Computed values

| crystal | case | method | remark | 298 K enthalpy referenced to the isolated reactants [kJ/mol] |
|---|---|---|---|---|
| product complex for the gas-phase ligand-exchange reaction MoO2Br2 + AlI3 → MoO2BrI + AlBrI2 | singlet | ωB97M-V//ωB97X-D3(BJ) | not checked against measurements | -88.7 |
| the product complex of the gas-phase oxygen transfer RhCp + N2O → RhOCp + N2 | triplet | ωB97M-V//ωB97X-D3(BJ) | not checked against measurements | -225.1 |
| intermediate in the gas-phase formation of AlH(CH3)Cl and Al(CH3)Cl2 from AlH(CH3)2 and AlCl3 via ligand exchange | singlet, with both the old and the new bonds | PW6B95-D3(BJ)//ωB97X-D3(BJ) | not checked against measurements | -124.1 |
| InF3···HI precursor complex on the gas-phase protolysis pathway to InF2I + HF | singlet | r2SCAN-D4//ωB97X-D3(BJ) | not checked against measurements | -52.7 |